{"formula": "Ta3Mo", "sg": "P4/nmm", "case": "neutral missing Mo atom, supercell of 32 atoms", "xc": "PBEsol+DMFT", "largest lasting moment of a d shell in the paramagnet [μB]": 0.100, "largest instantaneous moment of a d shell [μB]": 1.712}
{"formula": "Zr3CuAl3Ge2", "sg": "P-62m", "case": "neutral missing Ge atom, supercell of 27 atoms", "xc": "r²SCAN+SOC", "density of states within about 0.4 eV of the Fermi level [states/eV per atom]": 0.497}
{"formula": "scandium(III) telluride (Sc2Te3)", "sg": "P21/m", "case": "(010)-oriented surface, 10.1 Å thick film", "xc": "HSE06", "calculated smallest direct gap [eV]": 1.495}
{"formula": "Sc2Fe3Si", "sg": "P63/mmc", "case": "As substituting for Si, 1 in 6", "xc": "r2SCAN", "lattice constant a [Å]": 5.007, "lattice constant c [Å]": 8.084, "mean distance from the doped site to its 6 nearest neighbours [Å]": 2.545, "change in volume per atom [%]": 0.502}